First-principles data

mercury(II) selenide (P4_2/mnm) by r²SCAN -> ρ_calc 7.420 g/cm^3, average nearest-neighbor distance 2.638 Å, cell length a 7.551 Å, lattice parameter c 4.389 Å, avg. NN distance at the Se site (4 neighbors) 2.689 Å; vs experiment: HgSe (tiemannite, F-43m): density 8.266 g/cm³
RuIr (P4/nmm) by MGGAC -> average DOS within approximately ±0.2 eV of the Fermi level 0.864 states/eV per atom, average Fermi velocity 6.630 10⁵ m/s